* CaGeO3 (space group C2/c): HSE06 calculated smallest direct gap 5.24 eV, calculated fundamental gap including spin–orbit effects 5.20 eV, volumetric mass density 3.73 g cm⁻³, signed distance to the hull of all other phases (positive above) 34 meV atom⁻¹ [measured: CaGeO3 (perovskite, Pnma): density = 5.17 g/cm³]
* Al4Ag5 (space group No. 2), (11-2) surface plane: r2SCAN γ_surf 0.91 J/m2